Within PBE+D3(BJ), a two-dimensional structure of Janus PtSSe (P3m1) (2 layers) (remark: doubtful) is found to have an ionization potential (IP) of 4.6 eV.
Within PET-OMat-S (machine-learned potential), WCrPN (P3m1) is found to have a formation enthalpy of -0.3 eV atom⁻¹.
Within DFT (r2SCAN), the (010) CrNb₂CN₂ surface (Imm2) (8.6 Å film) is found to have an avg. NN distance rNN of 2.079 Å, an extent of the slab's atomic coordinates along the surface normal of 6.851 Å and a shortest interatomic distance d_min of 1.968 Å.
Co₂Ni₂HfZrSi₄ (C222) was studied in DFT-PBE (remark: doubtful: it includes the strain energy of another functional's geometry), where its formation enthalpy equals -0.7 eV atom⁻¹.
Within DFT-PBE, ordered Zr₀.₅Ti₀.₅N (P4/mmm) is found to have a DOS within ~0.2 eV of EF of 0.435 states/eV per atom.
Within EAM (force field), the (010) NiCuAl surface (Cm) (4.1 Å film) is found to have an E_surf of 1.7 J/m^2.
An Al atom occupying an In lattice site (Al_In) in ordered Sc₀.₆In₀.₄N (R-3m) (1 in 6) was studied in DFT (LDA), where its unit-cell parameter a equals 3.180 Å, its c-axis length equals 38.17 Å, its ⟨d⟩ from the doped site to its 6 NNs equals 2.133 Å and its volume change per atom equals -2.281 %.
the (100) Si₄C surface (I-4m2) (7.0 Å film) was studied in DFT (r2SCAN) (remark: doubtful: it includes the strain energy of another functional's geometry), where its E_surf equals 1.4 J/m^2.
Within DFT (LDA), Sc₃Al (P6₃/mmc) is found to have a DOS within ~0.4 eV of EF of 1.360 states/eV per atom.
the (010) Zr₂Ti₂VN₅ surface (Imm2) (6.5 Å film) was studied in DFT (r2SCAN), where its DOS within ~0.2 eV of EF equals 0.469 states/eV per atom, its spin polarization near the Fermi level equals 19.31 % and its largest on-site spin moment equals 1.368 Bohr magnetons.
Within PBE+D3(BJ), a P atom occupying a S lattice site (P_S) (next to 1 Mo and 2 W) in WMoSSe₃ (Cm) (1 in 4) is found to have a unit-cell parameter a of 25.53 Å, a b-axis length of 3.261 Å, a c-axis length of 5.638 Å, a ⟨d⟩ from the doped site to its 3 NNs of 2.418 Å and a volume change per atom of -0.758 %.
orthorhombic ZnAs was studied in HSE06@PBE, where its calculated minimum direct energy gap equals 1.197 eV.
Within DFT-PBE, the (001) surface of ScLuO3 (C2/m) (11.7 Å film) is found to have an ionization potential (IP) of 6.1 eV.
ordered Cs₂Sb₁.₅P₁.₅ (Cm) was studied in PET-OMat-S (machine-learned potential), where its K0 equals 9 GPa.
Within DFT (LDA), the (100) surface of Li3PS4 (I-42m) (8.4 Å film) (remark: doubtful: it includes the strain energy of another functional's geometry) is found to have an E_surf of 0.7 J/m^2.
ordered PbSe₀.₅S₀.₅ (P4/mmm) was studied in DFT-PBEsol, where its V/N equals 28 Å3/atom.